First-principles data

When the gas-phase protolysis Ru(CH3)Cp(CO)2 + CH3OH → Ru(CH3O)Cp(CO)2 + CH4 is calculated with ωB97X-D3(BJ), the transition-state entropy at 298 K and 1 bar (relative to the separated reactants, singlet path, step 2 of 2) is -130.6 J/(mol K) and the zero-point contribution to the transition-state enthalpy (relative to the separated reactants, singlet path, step 2 of 2) is 0.0 kJ/mol.
When gaseous MoCl5(NiPr2)⁻ (doublet, anion of: pentachloro(diisopropylamido)molybdenum) is calculated with ωB97X-D3(BJ), the largest Cl-Mo-N angle is 180 degrees.
We ran RPBE-D3//r²SCAN+rVV10 on CO/AlN(0001) with OH and H2O on the top-layer Al atoms in a 3:1 ratio (intact molecule, surface coverage 1.00 nm^-2) (remark: not checked against measurements; the slab has an unscreened polarization field; the surface is metastable, as it has a lower form) and found that its adsorption energy (negative if bound) is -0.14 eV.
We ran RPBE on defect-free fcc Cu (mode I loading normal to (22-1) at 0 K, fixed cross-section, no shear, slip suppressed by the minimum cell size, tension positive) and found that its normal stress (at 18% strain) is 16.9 GPa, its normal stress (at 21% strain) is 17.3 GPa, its normal stress (at 24% strain) is 17.5 GPa, its normal stress (at 24.75% strain) is 17.5 GPa, its normal stress (at 25.5% strain) is 17.5 GPa and its normal stress (at 27% strain) is 17.4 GPa.
We ran r²SCAN+rVV10 on perovskite CaTiO3 with 1 Sc for Ti and 1 interstitial H in 8 formula units (lowest arrangement found, stress-free, space group P1) (remark: not checked against measurements) and found that its mean bond length of Ca is 2.449 Å, its shortest bond of Ca is 2.272 Å, its effective coordination number of Ca is 7.3, its largest displacement of Ca from its ideal site is 0.36 Å, its mean bond length of Ti is 1.948 Å and its shortest bond of Ti is 1.866 Å.
When the product complex of the gas-phase ligand exchange Ni(Me-amd)2 + AlH3 → NiH(Me-amd) + AlH2(Me-amd) (singlet; Me-amd: N,N'-dimethylacetamidinate) is calculated with ωB97M-V//ωB97X-D3(BJ) (remark: not checked against measurements; spin-contaminated), the enthalpy at 298 K relative to the separated reactants is -231.5 kJ/mol.
When a Ga atom (bonded to 5 O; to 4 O without the defect; 2.23 Å from the defect) at interstitial H (charge -1; as a hydroxyl; nearest metals Ga at 2.2 Å, Ga at 2.3 Å, Ga at 2.3 Å, Ga at 2.6 Å and Ga at 2.7 Å) in amorphous In-Ga oxide (In:Ga = 1:5) is calculated with r²SCAN (remark: such values missed their lab check; a learned potential made the glass; metals trap two of the electrons, and in HSE06 such forms are almost never as stable as charge +1; includes a lasting rearrangement of the glass), the quadrupole coupling C_Q of ⁷¹Ga is -25.5 MHz and the field-gradient asymmetry η is 0.68.
When an O atom (neighbours Ga at 1.82 Å (which has 4 O), Ga at 1.87 Å (5 O), In at 2.19 Å (5 O); 2.65 Å from the defect) at interstitial H (charge -1; as H on metal; nearest metals In at 1.8 Å, Ga at 2.9 Å, Ga at 3.0 Å, Ga at 3.2 Å and Ga at 3.3 Å) in amorphous In-Ga-O with In:Ga = 1:1 is calculated with HSE06 on r²SCAN geometries (remark: such values missed their lab check; a learned potential made the glass; usually not the lowest form at this charge; the sign means little, as η is near 1), the quadrupole coupling C_Q of ¹⁷O is 5.83 MHz and the field-gradient asymmetry η is 0.98.
When a shorted FeCAP made of (001)-oriented Pca21 ZrO2 and Mo(110) electrodes (8 cation planes thick, bcc Mo strained to fit the film, abrupt single-domain model, polarization counted from cubic fluorite, with 1/2 H added for each outermost cation at its top interface, polarized toward the top interface, planes counted from the interface that the polarization points away from) is calculated with r²SCAN+rVV10 (remark: not checked against measurements), the out-of-plane polar cation-anion offset in cation plane 2 is 0.27 Å, the out-of-plane polar cation-anion offset in cation plane 3 is 0.28 Å, the out-of-plane polar cation-anion offset in cation plane 4 is 0.28 Å, the out-of-plane polar cation-anion offset in cation plane 5 is 0.29 Å, the out-of-plane polar cation-anion offset in cation plane 6 is 0.29 Å and the out-of-plane polar cation-anion offset in cation plane 7 is 0.29 Å.
When a substitutional Fe impurity at the Ga site adjacent to a substitutional B impurity at the Ga site in wurtzite GaN (charge 0, spin 5/2, about C1 symmetry, nucleus: Ga with 4 N at 1.95 to 1.96 Å, 3.22 Å from the atom with the most spin) is calculated with HSE, the quadrupole coupling eQVzz/h of ⁶⁹Ga is -2.10 MHz, the field-gradient asymmetry η is 0.88, the net spin on the atom (in its Voronoi cell) is 0.009 electrons, the net s spin on the atom (in its PAW sphere) is 0.002 electrons, the net p spin on the atom (in its PAW sphere) is 0.004 electrons and the net d spin on the atom (in its PAW sphere) is 0.004 electrons.
We ran RPBE//rev-vdW-DF2 on SiHCl3* → SiCl3* + H* on NiSi(111) (Ni/Si-terminated) with 1.3 nm⁻² of preadsorbed N,N'-diisopropylacetamidinate (1.54 nm² cell, iPr-amd: N,N'-diisopropylacetamidinate) (remark: the layer rearranges into a higher form than its reference, and a lower one may exist; the reactant is unbound in this method, so this means little) and found that its activation barrier from the adsorbed reactant is 0.95 eV.
We ran DD-r²SCAN on a substitutional S impurity at the O site adjacent to a substitutional S impurity at the O site in low quartz (O2Si) (energetically preferred configuration in each charge state) (remark: the supercell may bias an open shell's anisotropy; not checked against measurements) and found that its lowest principal value of the elastic dipole (positive if it expands the crystal) (charge +1, Fermi level at the valence band top) is 0.1 eV, its middle principal value of the elastic dipole (positive if it expands the crystal) (charge +1, Fermi level at the valence band top) is 3.7 eV and its highest principal value of the elastic dipole (positive if it expands the crystal) (charge +1, Fermi level at the valence band top) is 15.7 eV.